Simulation summary

NaP2BiSe6 (P21, monoclinic) was studied in PBE, where its average Na-site bond length (8 nearest neighbors) equals 3.304 Å.